Calculated properties

When the decomposition of surface-bound CF2CO to surface-bound CFCO and fluorine adatom on Ru(0001) is calculated with harmonic transition-state theory on r2SCAN+rVV10//rev-vdW-DF2 (remark: the same calculation in rev-vdW-DF2 missed its lab check on barriers), the log₁₀ of the forward rate constant k_f (s⁻¹) at 200 °C is 8.8, the log₁₀ of the forward rate constant k_f (s⁻¹) at 300 °C is 9.6, the log₁₀ of the forward rate constant k_f (s⁻¹) at 400 °C is 10.1, the lg(k_rev/s⁻¹) at 300 °C, site-normalised, unit coverages is 1.3 and the log₁₀ of the surface reaction probability per collision from the gas phase at 300 °C is 0.0.
We ran harmonic transition-state theory on optB88-vdW//rev-vdW-DF2 on the reaction CCCCC* → CCCC* + C* on Mo(110) (remark: the same calculation in rev-vdW-DF2 missed its lab check on barriers) and found that its log₁₀ of the forward rate constant k_f (s⁻¹) at 200 °C is 4.7, its log₁₀ of the forward rate constant k_f (s⁻¹) at 300 °C is 6.3, its log₁₀ of the forward rate constant k_f (s⁻¹) at 400 °C is 7.3 and its lg(k_rev/s⁻¹) at 300 °C, site-normalised, unit coverages is -0.4.